Simulation summary

formula & symmetry & system & method & remark & average phonon-defect scattering rate at 1 THz due to force-constant changes only [ns⁻¹] & average phonon-defect scattering rate at 1.5 THz due to force-constant changes only [ns⁻¹] & average phonon-defect scattering rate at 2 THz due to force-constant changes only [ns⁻¹] & average phonon-defect scattering rate at 3 THz due to force-constant changes only [ns⁻¹] & average phonon-defect scattering rate at 4 THz due to force-constant changes only [ns⁻¹] & average phonon-defect scattering rate at 6 THz due to force-constant changes only [ns⁻¹] \\
\hline
diamond cubic silicon & #227 & substitutional oxygen, charge -1, 1 unpaired electron, O relaxed off the site, like an interstitial beside a vacancy, no free-carrier scattering, 1e20 defects/cm³ & PBEsol (partly with r2SCAN force constants) + T-matrix and Boltzmann transport & the same calculation in r2SCAN missed its lab check on dopants that give free carriers; leaves out scattering by the defect's spin or reorientation; from a small supercell, whose images affect the defect strongly; rough, as an atom is too loosely held to be harmonic; sensitive to a small gap between the defect's levels & 0.99 & 8.9 & 140 & 170 & 130 & 130 \\